Calculated properties

Formula, Case, Theory, Remark, Result
"rearranged form of bare C54-TiSi2(001), after adsorbing 11.5 Cl per nm²", "removal of one surface atom as TiCl3(g), in-plane supercell area: 1.57 nm2", RPBE//r2SCAN+rVV10, "not checked against measurements; a rebuilt layer, which a real surface needn't reach; an upper bound", "removal energy (at the easiest site found, with any ligands taken from the surface) 1.05 eV"
gas-phase fragmentation [Pt(CO)2]⁺ → [Pt(CO)]⁺ + CO, -, ωB97M-V//ωB97X-D3(BJ), "not checked against measurements; unsure, as CCSD(T) disagrees", dissociation energy at 0 K 2.14 eV
aqueous binding of C3H2O4²⁻ to [Sn(H2O)5]²⁺ yielding [Sn(C3H2O4)(H2O)2] + 3 H2O, "ligand, in any protonation state: malonate", ωB97M-V/C-PCM//B3LYP-D4 with no outer waters, the same calculation in ωB97M-V/SMD missed its lab check, log10 of the binding constant at 25 °C 30.2
free-standing (111) slab of polar orthorhombic (Pca21) HfO2 with 5 cation layers, "polar axis: c, surface substitution: O by NH, 2 per face, cell area: 45 Å²", one-shot HSE06 on r2SCAN+rVV10 orbitals and geometries, not checked against measurements; includes the effect of the field from its faces' net charge, "excess energy per surface area (mean of both faces, relative to the crystal and free NH3 and H2O at 0 K) 1.975 J/m²; energy relative to the bulk monoclinic (P21/c) phase and free NH3 and H2O at 0 K 625.4 meV per cation; energy change from the bare film (per O replaced by NH, taking up NH3 and giving off H2O, negative if favorable) 0.866 eV"